r2SCAN+rVV10//rev-vdW-DF2 run on reaction Sc(Me-amd)Cp2* → Sc(CH3NC(CH3)NCH2)Cp2* + H* on Al/Sc-terminated Al3Sc(111) precovered with 6.9 H per nm², 2.03 nm² cell, Me-amd: N,N'-dimethylacetamidinate (remark: the same calculation in rev-vdW-DF2 missed its lab check on clean surfaces' barriers; the search may have missed a lower arrangement of the layer) finished: activation barrier from the adsorbed reactant = 1.48 eV, energy of the transition state relative to the gas-phase reactant = 0.54 eV, energy of the transition state less that on the clean surface, both relative to the gas = 0.50 eV
PBE0-D3(BJ)//ωB97X-D3(BJ) run on pre-reaction complex of the gas-phase ligand exchange Zr(CH3)2Cl2 + Al(CH3)3 → Zr(CH3)3Cl + Al(CH3)2Cl, multiplicity = 1 (remark: not checked against measurements) finished: enthalpy at 298 K relative to the separated reactants = -82.0 kJ/mol
r2SCAN+rVV10 run on Si0.5Ge0.5(100)-(2×1):F (one F per dimer atom), etch step (*Si)GeF3 + *Ge-F → *Si + *Ge + GeF4(g) (GeF4 leaving, with a neighbour's F; once the site has reacted with 2 F2), at the Ge that starts bonded to F at 1.70, F at 1.76, F at 1.76, F at 2.27 and Si at 2.37 Å, whose 2.37 Å bond breaks, 1.22 nm² cell (remark: its k-points omit Γ, so the gap may be too wide; may include the relief of strain in an etched pit; one random arrangement of the alloy) finished: highest occupied level of the slab (after the step, with any gaseous product gone, relative to vacuum) = -6.91 eV, lowest unoccupied level of the slab (after the step, with any gaseous product gone, relative to vacuum) = -6.23 eV
LAK on r2SCAN geometries run on amorphous ternary oxide containing gallium and zinc in a mole ratio of 1 to 5, Zn atom (bonded to 4 O at 1.95 to 2.09 Å), sample 7, generated by quenching, no defect introduced (remark: such values missed their lab check; a learned potential made the glass; the sign means little, as η is near 1) finished: quadrupole coupling C_Q of ⁶⁷Zn = 17.7 MHz
r2SCAN+rVV10 run on bare hexagonal La2O3(0001), band of the antisymmetric C-H stretch of CH3 bonded to Si (the lower in wavenumber of 2 such; 5 modes per cell) at the reacting site after the step SiMe3(NMe2) → SiMe3* + NMe2*, 1.2 nm² cell (remark: such values missed their lab check in r2SCAN+rVV10; the product may have lower forms) finished: harmonic wavenumber (intensity-weighted mean) = 3069 cm-1, anharmonic wavenumber (Morse estimate) = 2941 cm-1, harmonic wavenumber with D in place of H = 2269 cm-1
RPBE//r2SCAN+rVV10 run on a-SiO2, 1.4 free OH per square nanometre, reaction Si(HCOO)3* + HCOOH(g) → Si(HCOO)4* + H* (on O) at a top Si atom (originally bonded to 4 O), 1.45 nm^2 surface supercell (remark: not checked against measurements; a state is an ion pair, not a neutral adsorbed molecule; a state may be metastable; another Si also takes a fifth neighbour, which the equation doesn't show; one patch of a glass that a learned potential made; the site is in a strained three-membered ring; the surface is metastable, as it has a lower form) finished: reaction energy of the ligand's uptake = 0.37 eV
r2SCAN on r2SCAN+rVV10 geometries run on clean (101)-oriented anatase-type TiO2 surface, surface Ti atom (bonded to 5 O, and to F of the adsorbate; 0.8 Å below the adsorbate-free surface's top heavy atom) beside intact adsorbed BF3, surface coverage 0.86 nm⁻² finished: Bader charge of Ti (ground state) = 2.33 e, Bader charge of Ti (with the core hole, counting its charge) = 2.12 e
rev-vdW-DF2 run on HCOOH* → HCOO* + H* on Mo(321) precovered with 3.0 (CH3)3CN/nm², cell cross-section 1.67 nm^2 (remark: this method missed its lab check on clean surfaces' barriers; the layer rearranges into a higher form than its reference, and a lower one may exist; the layer has a lower arrangement that the search missed; counts from the reactant's rearranged layer; the search may have missed a lower arrangement of the layer) finished: reverse activation barrier from the separately adsorbed products = 2.13 eV
PBEsol on r2SCAN+rVV10 geometries run on shorted FeCAP made of (001)-oriented Pca21 Hf0.5Zr0.5O2 and W(110) electrodes, 8 cation planes thick, ordered alloy, bcc W strained to fit the film, abrupt single-domain model, polarization counted from cubic fluorite, with Ti in place of all the outermost cations at its top interface, polarized away from the top interface (remark: not checked against measurements) finished: shift of the top interface's electron barrier from the stoichiometric interface's = 0.25 eV
G0W0@ωB97X-D3(BJ)//ωB97X-D3(BJ) run on gaseous GaF2(NH2), name: amidodifluorogallium (remark: not checked against measurements) finished: binding energy of occupied level 8 (counted from the highest, with levels of like energy grouped) = 17.6 eV, binding energy of occupied level 9 (counted from the highest, with levels of like energy grouped) = 26.8 eV, binding energy of occupied level 10 (counted from the highest, with levels of like energy grouped) = 27.9 eV, binding energy of occupied level 11 (counted from the highest, with levels of like energy grouped) = 28.4 eV, binding energy of occupied level 12 (counted from the highest, with levels of like energy grouped) = 36.0 eV
DD-RSH-CAM run on GaAl7N8 in Cm, Au on Al's site, an ordered alloy, on the 2a site with 4 N neighbours at a mean 1.90 Å (remark: spin-orbit coupling matters here, and is left out; less sure for a partly filled d or f shell; a charge may not be stable) finished: transition level above valence band (+4/+1) = 0.25 eV, transition level below conduction band (+4/+1) = 5.74 eV
r²SCAN run on Se-doped AlN (P63mc, 1.39% of N sites substituted, 6.7×10²⁰ cm⁻³), periodic array of neutral dopants, at the undoped r2SCAN lattice, site symmetry m (remark: not checked against measurements) finished: mean linear lattice strain if the cell were freed = 0.404 %, lattice strain along c if the cell were freed = 0.513 %, lattice strain perpendicular to c if the cell were freed = 0.349 %, linear lattice strain per dopant density = 6.05 Å³, computed change in the band gap from the dopants' lattice strain alone = -0.102 eV
rev-vdW-DF2 run on unmodified GaN (10-10) surface, ordered monolayer of the sulfonic acid C6H6O3S (R-SO3H → RSO3* + H*, R = phenyl, H* on a surface anion), 2.43 molecules/nm², 2 per cell (remark: this kind of calculation missed its lab check) finished: monolayer thickness (from the uncoated surface's top atom to the molecules', not counting H) = 5.0 Å
RPBE run on diffusion of the pair of substitutional Mg and a vacancy on Si sites along the (114)[1-10] symmetric tilt grain boundary in C11b MoSi2 (remark: not checked against measurements; may be too low, as the bulk's cell is small) finished: migration barrier in the easiest direction minus the bulk's, plus the segregation energy = -2.21 eV
CCSD(T)//ωB97X-D3(BJ) run on gas-phase reaction Al(CH3CH(CH3)O)(CH3)2 + SiF(OSiH3)3 → Al(CH3CH(CH3)O)(CH3)F + Si(CH3)(OSiH3)3, second reactant: a molecular model of a fluoride; surface modeled: silica (remark: not checked against measurements) finished: reaction enthalpy at 298 K = -45.4 kJ/mol
HSE06 ΔSCF on r2SCAN+rVV10 geometries run on hydroxyl-covered wurtzite-type ZnO(0001) bearing 5.6 bridge-bonded OH groups per square nanometer, Si atom (bonded to 2 H and 2 I, and to O of the surface) of intact adsorbed SiH2I2, surface coverage 0.92 nm⁻² (remark: its lab check passed, but had no case like this; the slab has an unscreened polarization field; the slab's own field lowers the top's lines by roughly 0.2 eV against the substrate's; at best metastable, as a reacted form is lower; a bond of the surface opens) finished: core-level Si 2p3/2 binding energy (from the vacuum level of the adsorbate-free surface, calibrated to one measured line) = 104.82 eV
PBE0-D3(BJ)//ωB97X-D3(BJ) run on the gas-phase dissociative electron attachment e⁻ + Ti(SiH3)(NMe2)3 → Ti(SiH3)(NMe2)2 + NMe2⁻ (remark: not checked against measurements) finished: thermochemical threshold energy at 0 K = 3.06 eV
r2SCAN ΔSCF on r2SCAN+rVV10 geometries run on 2×1-reconstructed Si(100) slab with both atoms of every dimer singly H-terminated, N atom (in C12H30HfN3; bonded to 2 C and Hf; one of 3 alike) of the adsorbed product of the step Si-H* + Hf(NEt2)4 → Si-Hf(NEt2)3* + HNEt2, surface coverage 0.85 nm⁻² (remark: not checked against measurements; the product may have lower forms) finished: core-level N 1s binding-energy shift (relative to N bonded to 2 C and Hf in gaseous Hf(NEt2)4) = 0.08 eV
rev-vdW-DF2 with HSE06 band edges run on alpha-quartz germanium oxide, selenium on the oxygen site (Se(O)), each chemical potential set to the energy per atom of the pure element (remark: not checked against measurements) finished: formation energy with Fermi level in mid gap = 3.21 eV, most stable charge with Fermi level in mid gap = 0.00 e
r2SCAN ΔSCF on HSE06 geometries run on SiO2 on the polar planes of SiC (4H polytype), C atom (bonded to 1 H at 1.08 Å and 3 Si at 1.89 to 2.13 Å; 3.1 Å from the defect's centre; 0.5 Å into the amorphous SiO2 from the interface at the Si face (0001) of 4H-SiC) at interstitial H (charge -1; 0.6 Å into the amorphous SiO2 from the interface at the Si face (0001) of 4H-SiC) in a stack (remark: atoms' shifts narrowly missed their lab check; one small model of the interface; atoms move off their sites) finished: core-level C 1s binding-energy shift (relative to the same atom without the defect) = -1.79 eV
HSE06 on r2SCAN geometries run on amorphous In-Ga-Zn oxide (In:Ga:Zn = 5:1:6), Zn atom (bonded to 5 O; to 4 O without the defect; 3.97 Å from the defect) at interstitial H (charge -1; as H on metal; nearest metals Zn at 1.7 Å, In at 1.9 Å, Zn at 2.2 Å, Zn at 3.3 Å and Zn at 3.3 Å) (remark: such values missed their lab check; a learned potential made the glass; usually not the lowest form at this charge; the sign means little, as η is near 1) finished: quadrupole coupling C_Q of ⁶⁷Zn = -19.3 MHz
HSE06 on r2SCAN+rVV10 geometries run on cation-codoped polar orthorhombic HfO2 containing Y (6.25% of cation sites) and Nb (6.25% of cation sites), -2% biaxially strained (001) film, disorder represented by a single Hf28Y2Nb2O64 SQS, concerted polarization flip along the tetragonal pathway finished: computed band gap (at the transition state) = 4.79 eV
r2SCAN+rVV10//rev-vdW-DF2 run on breakup of surface-bound Ir(CH2CHCH2)(CO)3 into adsorbed Ir(CH2CHCH2)(CO)2 and CO fragments on the (211) face of iridium already carrying 2.2 CH2CHCH2 per square nanometer, cell cross-section 1.82 nm^2 (remark: the same calculation in rev-vdW-DF2 missed its lab check on clean surfaces' barriers) finished: energy of the transition state relative to the gas-phase reactant = -3.79 eV
HSE06 run on Ge vacancy near the SiO2/Si0.5Ge0.5(001) interface (Si0.5Ge0.5 strained to Si), at a depth of 4.9 Å in the Si0.5Ge0.5 from interface 1, with 2 Ge + 2 Si as nearest neighbors (remark: one site in one model) finished: net spin moment (charge state 0) = 0.00 μB, shortest distance across the vacancy, Si-Ge (charge state 0) = 2.97 Å
r2SCAN + Landauer transport run on Ti substituting for Al at the Σ3 (111)[1-10] symmetric tilt grain boundary in CsCl-type RuAl, boundary loaded with 6.49 solute atoms per nm² (remark: this method missed its lab check on pure metals' clean boundaries; the solute hardly binds there; the solute's site lies off the boundary plane; may not be converged) finished: specific resistance added to the clean boundary's = -0.11 fΩ m², specific resistance = 1.39 fΩ m², mean electron reflection probability = 65.9 %, Landauer conductance per area = 0.4731 ×10¹⁵ S/m²
HSE06 run on m-hafnium dioxide, complex formed by barium on the hafnium site and tungsten on the hafnium site (Ba(Hf)–W(Hf)), charge -1, spin 1/2, about C1 symmetry, nucleus: Hf with 7 O at 2.06 to 2.23 Å, 3.85 Å from the atom with the most spin (remark: hardly checked against measurements for such a metal; the isotropic part lacks core polarization) finished: isotropic ¹⁷⁷Hf hyperfine coupling a = 17.5 MHz, axial ¹⁷⁷Hf hyperfine coupling b (A∥ = a + 2b) = 1.06 MHz
RPBE+D4 run on Ti diffusion in bulk Cu (remark: the same calculation in r2SCAN missed its lab check) finished: energy of the substitutional Ti above the most stable state of Ti there = 0.00 eV, energy of the pair of substitutional Ti and a vacancy on Cu sites above the most stable state of Ti there = 1.64 eV
ωB97X-D3(BJ) run on gas-phase protolysis Si(CH3)3(N(CH3)2) + CH3C(O)OH → Si(CH3)2(N(CH3)2)(OC(CH3)(O)) + CH4 finished: activation entropy at 298 K and 1 bar (from separated reactants, singlet path) = -202.1 J/(mol K), zero-point contribution to the activation enthalpy (from separated reactants, singlet path) = -2.1 kJ/mol
PBEsol on HSE06 geometries run on SiO2-on-silicon system with (110) substrate orientation, interstitial O (charge 0; 2.0 Å into the Si from the interface; nearest its centre are O at 0.0 Å, Si at 1.6 Å and Si at 1.6 Å) in a stack (remark: atoms' shifts narrowly missed their lab check; one small model of the interface) finished: initial-state Si 2p binding-energy shift caused by the defect (one atom 1.6 Å from the defect's centre, the lower in value of 2 sorts there) = 0.10 eV, initial-state Si 2p binding-energy shift caused by the defect (one atom 1.6 Å from the defect's centre, the higher in value of 2 sorts there) = 0.36 eV, initial-state O 1s binding-energy shift caused by the defect (one atom 2.6 Å from the defect's centre) = 0.04 eV, initial-state Si 2p binding-energy shift caused by the defect (one atom 2.9 Å from the defect's centre) = -0.11 eV, initial-state Si 2p binding-energy shift caused by the defect (one atom 3.0 Å from the defect's centre) = -0.13 eV, initial-state Si 2p binding-energy shift caused by the defect (one atom 3.1 Å from the defect's centre) = -0.19 eV
r²SCAN run on interstitial Nb atom in amorphous hydrogenated silicon carbonitride, a-SiCN:H, containing 39 at.% H, charge: 0, configurational average over supercells (remark: not checked against measurements; the glass is a bond-switching model; a saddle is unconfirmed; a lower path may be missing; charge or spin leaves the guest in some cells) finished: barrier to migrate 10 Å from its lowest site = 4.13 eV
DD-PBE0 on HSE06 geometries run on MgO in Fm-3m, Os on Mg's site, charge +2, spin 1, about D4h symmetry, nucleus: O with 1 Os at 1.98 Å and 5 Mg at 2.17 to 2.30 Å, 1.98 Å from the atom with the most spin, mean of 2 alike finished: isotropic ¹⁷O hyperfine coupling a = -5.65 MHz, axial ¹⁷O hyperfine coupling b (A∥ = a + 2b) = 6.25 MHz, quadrupole coupling eQVzz/h of ¹⁷O = -3.49 MHz, net spin on the atom (in its Voronoi cell) = 0.140 electrons
HSE06 on r2SCAN+rVV10 geometries run on Y-doped polar orthorhombic HfO2 (Pca2₁) with Y on 12.5% of cation sites and charge-compensating vacancies on 3.12% of O sites, Hf28Y4O62 SQS supercell, one configuration, matched to the polar phase's (001) plane at 0% biaxial strain, own lowest-energy orientation (remark: not checked against measurements) finished: highest filled level relative to the polar Pca21 film's (aligned at the anions) = 0.00 eV, lowest empty level relative to the polar Pca21 film's (aligned at the anions) = 0.00 eV